Sn2HfF8, free-standing 2D crystal; r2SCAN+D3(BJ); electron affinity χ 1.44 eV